Calculated properties

Calculations on the (Ca_{Ga} + P_{N}) complex in wurtzite GaN (μ_tot(q = +1) = 0 μB, μ_tot(q = 0) = 1 μB, q = 0 in a metastable atomic configuration) with HSE (remark: a lower electronic state was found; such values missed their lab check) yield a lattice relaxation energy in charge state +1, starting from the relaxed structure of charge state 0 of 1.67 eV and a lattice relaxation energy in charge state 0, starting from the relaxed structure of charge state +1 of 2.16 eV.
With HSE, we obtain for Rhᵢ in ZB GaAs (spin state with total moment 2 μB for defect charge +1 and 1 μB for defect charge 0) (remark: such values missed their lab check) a lattice relaxation energy in charge state +1, starting from the relaxed structure of charge state 0 of 0.23 eV, a Huang–Rhys factor for lattice relaxation after the charge-state change 0 → +1, evaluated in charge state +1 of 20, an effective mode energy in charge state +1, one-dimensional +1/0 configuration coordinate of 11 meV, a lattice relaxation energy in charge state 0, starting from the relaxed structure of charge state +1 of 0.15 eV, a Huang–Rhys factor for lattice relaxation after the charge-state change +1 → 0, evaluated in charge state 0 of 14 and an effective mode energy in charge state 0, one-dimensional +1/0 configuration coordinate of 9 meV.
Calculations on C on Si's site next to Mg on Si's site in 4H-SiC [P63mc] (on the quasi-cubic site of Si and the quasi-cubic site of Si, net spin 1 μB at charge -1 and 0 μB at charge -2) with r²SCAN (remark: such values missed their lab check) yield a lattice relaxation energy in charge state -1, starting from the relaxed structure of charge state -2 of 0.33 eV, a Huang–Rhys factor for lattice relaxation after the charge-state change -2 → -1, evaluated in charge state -1 of 4.5, an effective mode energy in charge state -1, one-dimensional -1/-2 configuration coordinate of 64 meV, a lattice relaxation energy in charge state -2, starting from the relaxed structure of charge state -1 of 0.40 eV, a Huang–Rhys factor for lattice relaxation after the charge-state change -1 → -2, evaluated in charge state -2 of 5.0 and an effective mode energy in charge state -2, one-dimensional -1/-2 configuration coordinate of 73 meV.
With HSE, we obtain for the (Si_{Ga} + V_{In}) complex in monoclinic Ga1 In1 O4 Zn1 [P2/m] (ordered cation arrangement, at the In site with 6 O nearest neighbours, mean distance 2.19 Å, net magnetization 2 μB in charge state 0 and 1 μB in charge state -1) (remark: one charge is never the lowest (negative U); the same atoms are lower as another defect; from an extrapolated curve; such values missed their lab check) a lattice relaxation energy in charge state 0, starting from the relaxed structure of charge state -1 of 1.03 eV and a Huang–Rhys factor for lattice relaxation after the charge-state change -1 → 0, evaluated in charge state 0 of 31.
With HSE, we obtain for C_{La} in A-La₂O₃ (spin state with total moment 1 μB for defect charge -4 and 0 μB for defect charge -5) (remark: the same atoms are lower as another defect; an unsure charge correction; such values missed their lab check) a lattice relaxation energy in charge state -4, starting from the relaxed structure of charge state -5 of 1.04 eV, a Huang–Rhys factor for lattice relaxation after the charge-state change -5 → -4, evaluated in charge state -4 of 49, an effective mode energy in charge state -4, one-dimensional -4/-5 configuration coordinate of 17 meV, a lattice relaxation energy in charge state -5, starting from the relaxed structure of charge state -4 of 0.97 eV, a Huang–Rhys factor for lattice relaxation after the charge-state change -4 → -5, evaluated in charge state -5 of 36 and an effective mode energy in charge state -5, one-dimensional -4/-5 configuration coordinate of 21 meV.
Calculations on Cu_{Al} in rhombohedral perovskite LaAlO₃ (spin state with total moment 0 μB for defect charge +2 and 1 μB for defect charge +1) with HSE (remark: the spin is unsure; a lower electronic state was found; such values missed their lab check) yield a lattice relaxation energy in charge state +2, starting from the relaxed structure of charge state +1 of 0.71 eV, a Huang–Rhys factor for lattice relaxation after the charge-state change +1 → +2, evaluated in charge state +2 of 16, an effective mode energy in charge state +2, one-dimensional +2/+1 configuration coordinate of 33 meV, a lattice relaxation energy in charge state +1, starting from the relaxed structure of charge state +2 of 0.85 eV, a Huang–Rhys factor for lattice relaxation after the charge-state change +2 → +1, evaluated in charge state +1 of 19 and an effective mode energy in charge state +1, one-dimensional +2/+1 configuration coordinate of 36 meV.
Calculations on Sb_{Hf} in Hf1 O4 Zr1 [Pc] (μ_tot(q = -2) = 1 μB, μ_tot(q = -3) = 0 μB, q = -2 in a metastable atomic configuration) with r²SCAN (remark: one charge is never the lowest (negative U); the same atoms are lower as another defect; such values missed their lab check) yield a lattice relaxation energy in charge state -2, starting from the relaxed structure of charge state -3 of 0.90 eV, a Huang–Rhys factor for lattice relaxation after the charge-state change -3 → -2, evaluated in charge state -2 of 43, an effective mode energy in charge state -2, one-dimensional -2/-3 configuration coordinate of 16 meV, a lattice relaxation energy in charge state -3, starting from the relaxed structure of charge state -2 of 1.14 eV, a Huang–Rhys factor for lattice relaxation after the charge-state change -2 → -3, evaluated in charge state -3 of 47 and an effective mode energy in charge state -3, one-dimensional -2/-3 configuration coordinate of 20 meV.
With HISS, we obtain for the (Hf_{Ga} + V_{Ga}) complex in beta-Ga₂O₃ (at Ga sites with 4 O neighbors (average 1.84 Å) and 4 O neighbors (average 1.84 Å), spin moment 1 μB in the -1 charge state and 0 μB in the -2 charge state, with the -1 charge state in a metastable structure) (remark: it has rearranged away from the named sites; one charge is never the lowest (negative U); such values missed their lab check) a lattice relaxation energy in charge state -1, starting from the relaxed structure of charge state -2 of 1.43 eV, a Huang–Rhys factor for lattice relaxation after the charge-state change -2 → -1, evaluated in charge state -1 of 36, an effective mode energy in charge state -1, one-dimensional -1/-2 configuration coordinate of 35 meV, a lattice relaxation energy in charge state -2, starting from the relaxed structure of charge state -1 of 1.52 eV, a Huang–Rhys factor for lattice relaxation after the charge-state change -1 → -2, evaluated in charge state -2 of 36 and an effective mode energy in charge state -2, one-dimensional -1/-2 configuration coordinate of 38 meV.
With HSE, we obtain for the (Fᵢ + Oᵢ) complex in Si-I (μ_tot(q = 0) = 1 μB, μ_tot(q = -1) = 0 μB, q = 0 in a metastable atomic configuration) (remark: one charge is never the lowest (negative U); from an extrapolated curve; such values missed their lab check) a lattice relaxation energy in charge state 0, starting from the relaxed structure of charge state -1 of 0.29 eV and a Huang–Rhys factor for lattice relaxation after the charge-state change -1 → 0, evaluated in charge state 0 of 11.
Calculations on the (V_{O} + Hᵢ) complex in monoclinic HfO₂ (O site with 3 Hf ligands, mean bond length 2.08 Å, net spin moment 0 μB when the charge is +1 and 1 μB when it is 0) with HSE (remark: one charge is never the lowest (negative U); from an extrapolated curve; such values missed their lab check) yield a lattice relaxation energy in charge state 0, starting from the relaxed structure of charge state +1 of 0.76 eV and a Huang–Rhys factor for lattice relaxation after the charge-state change +1 → 0, evaluated in charge state 0 of 20.
Calculations on Si on N's site next to interstitial H in beta-Si3N4 [P63/m] (on the N site with 3 Si neighbours at a mean 1.74 Å, net spin 1 μB at charge -1 and 0 μB at charge -2, in a metastable form at charge -1) with r²SCAN (remark: one charge is never the lowest (negative U); the pair isn't bound at some charges; such values missed their lab check) yield a lattice relaxation energy in charge state -1, starting from the relaxed structure of charge state -2 of 1.01 eV, a Huang–Rhys factor for lattice relaxation after the charge-state change -2 → -1, evaluated in charge state -1 of 23, an effective mode energy in charge state -1, one-dimensional -1/-2 configuration coordinate of 39 meV, a lattice relaxation energy in charge state -2, starting from the relaxed structure of charge state -1 of 1.39 eV, a Huang–Rhys factor for lattice relaxation after the charge-state change -1 → -2, evaluated in charge state -2 of 26 and an effective mode energy in charge state -2, one-dimensional -1/-2 configuration coordinate of 48 meV.
With HSE, we obtain for Sn_{Zn} in zinc-blende ZnSe (spin state with total moment 0 μB for defect charge +2 and 1 μB for defect charge +1) (remark: such values missed their lab check) a lattice relaxation energy in charge state +2, starting from the relaxed structure of charge state +1 of 0.51 eV, a Huang–Rhys factor for lattice relaxation after the charge-state change +1 → +2, evaluated in charge state +2 of 23, an effective mode energy in charge state +2, one-dimensional +2/+1 configuration coordinate of 22 meV, a lattice relaxation energy in charge state +1, starting from the relaxed structure of charge state +2 of 0.53 eV, a Huang–Rhys factor for lattice relaxation after the charge-state change +2 → +1, evaluated in charge state +1 of 25 and an effective mode energy in charge state +1, one-dimensional +2/+1 configuration coordinate of 20 meV.
With HISS, we obtain for Si_{Y} in bixbyite Y₂O₃ (Y sublattice position coordinated by 6 O atoms, mean separation 2.28 Å, total spin magnetization 0 μB (charge state -1), 1 μB (charge state -2), metastable state of the -2 defect) (remark: it has rearranged away from the named sites; from an extrapolated curve; such values missed their lab check) a lattice relaxation energy in charge state -2, starting from the relaxed structure of charge state -1 of 1.25 eV and a Huang–Rhys factor for lattice relaxation after the charge-state change -1 → -2, evaluated in charge state -2 of 33.
Calculations on Re on Ti's site in rutile TiO2 [P42/mnm] (net spin 1 μB at charge +2 and 2 μB at charge +1, in a metastable form at charge +1) with DD-r2SCAN (remark: depends on the cell's size; such values missed their lab check) yield a lattice relaxation energy in charge state +2, starting from the relaxed structure of charge state +1 of 0.86 eV, a Huang–Rhys factor for lattice relaxation after the charge-state change +1 → +2, evaluated in charge state +2 of 17, an effective mode energy in charge state +2, one-dimensional +2/+1 configuration coordinate of 42 meV, a lattice relaxation energy in charge state +1, starting from the relaxed structure of charge state +2 of 0.80 eV, a Huang–Rhys factor for lattice relaxation after the charge-state change +2 → +1, evaluated in charge state +1 of 16 and an effective mode energy in charge state +1, one-dimensional +2/+1 configuration coordinate of 41 meV.
With DD-r2SCAN, we obtain for the (C_{O} + V_{O}) complex in α-Al₂O₃ [R-3c] (μ_tot(q = -1) = 1 μB, μ_tot(q = -2) = 0 μB, q = -2 in a metastable atomic configuration) (remark: such values missed their lab check) a lattice relaxation energy in charge state -1, starting from the relaxed structure of charge state -2 of 1.32 eV, a Huang–Rhys factor for lattice relaxation after the charge-state change -2 → -1, evaluated in charge state -1 of 24, an effective mode energy in charge state -1, one-dimensional -1/-2 configuration coordinate of 47 meV, a lattice relaxation energy in charge state -2, starting from the relaxed structure of charge state -1 of 1.50 eV, a Huang–Rhys factor for lattice relaxation after the charge-state change -1 → -2, evaluated in charge state -2 of 28 and an effective mode energy in charge state -2, one-dimensional -1/-2 configuration coordinate of 46 meV.
Calculations on the (Al_{Si} + C_{Si}) complex in α-quartz SiO₂ [P3₂21] (spin state with total moment 1 μB for defect charge 0 and 0 μB for defect charge -1) with HSE (remark: such values missed their lab check) yield a lattice relaxation energy in charge state 0, starting from the relaxed structure of charge state -1 of 1.42 eV and a lattice relaxation energy in charge state -1, starting from the relaxed structure of charge state 0 of 2.54 eV.
With r2SCAN with HSE06 band edges, we obtain for Arᵢ in cubic BAs (remark: the carriers may be the host's own; a lower state may be missing; not converged with the cell's size; unreliable, as a larger cell changes the relaxation energy greatly) a structural relaxation energy after a defect of charge +1 captures an electron of 0.26 eV and an average vibrational quantum for electron capture by a centre of charge +1 of 43 meV.
Calculations on the (N_{O} + V_{Zn}) complex in B4 ZnO (μ_tot(q = +3) = 0 μB, μ_tot(q = +2) = 1 μB, q = +2 in a metastable atomic configuration) with HISS (remark: it has rearranged away from the named sites; the same atoms are lower as another defect; one charge is never the lowest (negative U); from an extrapolated curve; such values missed their lab check) yield a lattice relaxation energy in charge state +2, starting from the relaxed structure of charge state +3 of 1.73 eV and a Huang–Rhys factor for lattice relaxation after the charge-state change +3 → +2, evaluated in charge state +2 of 51.
With HSE, we obtain for the (B_{C} + V_{C}) complex in cubic diamond (C) (spin state with total moment 2 μB for defect charge -1 and 1 μB for defect charge -2) (remark: the pair isn't bound at some charges; such values missed their lab check) a lattice relaxation energy in charge state -1, starting from the relaxed structure of charge state -2 of 0.19 eV, a Huang–Rhys factor for lattice relaxation after the charge-state change -2 → -1, evaluated in charge state -1 of 2.9, an effective mode energy in charge state -1, one-dimensional -1/-2 configuration coordinate of 66 meV, a lattice relaxation energy in charge state -2, starting from the relaxed structure of charge state -1 of 0.16 eV, a Huang–Rhys factor for lattice relaxation after the charge-state change -1 → -2, evaluated in charge state -2 of 2.7 and an effective mode energy in charge state -2, one-dimensional -1/-2 configuration coordinate of 60 meV.
With HSE, we obtain for V_{Sn} in rutile SnO₂ [P4₂/mnm] (spin state with total moment 1 μB for defect charge -3 and 0 μB for defect charge -4) (remark: an unsure charge correction; such values missed their lab check) a lattice relaxation energy in charge state -3, starting from the relaxed structure of charge state -4 of 0.94 eV, a Huang–Rhys factor for lattice relaxation after the charge-state change -4 → -3, evaluated in charge state -3 of 26, an effective mode energy in charge state -3, one-dimensional -3/-4 configuration coordinate of 29 meV, a lattice relaxation energy in charge state -4, starting from the relaxed structure of charge state -3 of 1.34 eV, a Huang–Rhys factor for lattice relaxation after the charge-state change -3 → -4, evaluated in charge state -4 of 37 and an effective mode energy in charge state -4, one-dimensional -3/-4 configuration coordinate of 32 meV.
Calculations on Cd_{In} in bixbyite In₂O₃ [Ia-3] (In site with 6 O ligands, mean bond length 2.19 Å, net spin moment 1 μB when the charge is 0 and 0 μB when it is -1) with r²SCAN (remark: from an extrapolated curve; such values missed their lab check) yield a lattice relaxation energy in charge state 0, starting from the relaxed structure of charge state -1 of 0.44 eV and a Huang–Rhys factor for lattice relaxation after the charge-state change -1 → 0, evaluated in charge state 0 of 9.7.
With HSE, we obtain for Co_{Ti} in tetragonal SrTiO₃ (μ_tot(q = 0) = 3 μB, μ_tot(q = -1) = 4 μB, q = 0 in a metastable atomic configuration) (remark: depends on the cell's size; may include a distortion of the host itself; from an extrapolated curve; such values missed their lab check) a lattice relaxation energy in charge state 0, starting from the relaxed structure of charge state -1 of 1.16 eV and a Huang–Rhys factor for lattice relaxation after the charge-state change -1 → 0, evaluated in charge state 0 of 25.
Calculations on the (Al_{Ge} + In_{Ge}) complex in Ge-I (spin state with total moment 1 μB for defect charge -1 and 0 μB for defect charge -2) with HSE (remark: the pair isn't bound at some charges; such values missed their lab check) yield a lattice relaxation energy in charge state -1, starting from the relaxed structure of charge state -2 of 0.14 eV, a Huang–Rhys factor for lattice relaxation after the charge-state change -2 → -1, evaluated in charge state -1 of 9.6, an effective mode energy in charge state -1, one-dimensional -1/-2 configuration coordinate of 14 meV, a lattice relaxation energy in charge state -2, starting from the relaxed structure of charge state -1 of 0.16 eV, a Huang–Rhys factor for lattice relaxation after the charge-state change -1 → -2, evaluated in charge state -2 of 9.8 and an effective mode energy in charge state -2, one-dimensional -1/-2 configuration coordinate of 17 meV.
With HISS, we obtain for Re_{Cd} in zinc-blende CdTe [F-43m] (μ_tot(q = +1) = 0 μB, μ_tot(q = 0) = 1 μB, q = 0 in a metastable atomic configuration) (remark: a lower electronic state was found; such values missed their lab check) a lattice relaxation energy in charge state +1, starting from the relaxed structure of charge state 0 of 0.27 eV, a Huang–Rhys factor for lattice relaxation after the charge-state change 0 → +1, evaluated in charge state +1 of 26, an effective mode energy in charge state +1, one-dimensional +1/0 configuration coordinate of 10 meV, a lattice relaxation energy in charge state 0, starting from the relaxed structure of charge state +1 of 0.27 eV, a Huang–Rhys factor for lattice relaxation after the charge-state change +1 → 0, evaluated in charge state 0 of 25 and an effective mode energy in charge state 0, one-dimensional +1/0 configuration coordinate of 10 meV.